ordered Sc<sub>0.125</sub>Al<sub>0.875</sub>N [Cm], ruthenium on the aluminum site, alloy with ordered site occupancy, 2a crystallographic site with 4 adjacent nitrogen atoms, 1.91 Å away on average / r2SCAN / Ru–N nearest-neighbour bond length for charge 0: 2.02 Å / Ru off-site displacement, q = 0: 0.35 Å / Ru–N nearest-neighbour bond length for charge -2: 2.17 Å / Ru off-site displacement, q = -2: 0.31 Å / Ru–N nearest-neighbour bond length for charge -3: 2.08 Å / Ru off-site displacement, q = -3: 0.50 Å
InAl7N8 [Cm], Ru on Al's site, an ordered alloy, on the 4b site with 4 N neighbours at a mean 1.90 Å / r2SCAN / Ru–N nearest-neighbour bond length for charge 0: 2.05 Å / Ru off-site displacement, q = 0: 0.15 Å / Ru–N nearest-neighbour bond length for charge -2: 2.18 Å / Ru off-site displacement, q = -2: 0.26 Å